Calculated properties

* CsH2PO3Te (Cm, #8): GGA-PBEsol average of the 4 shortest interatomic distances from the Cs site 3.203 Å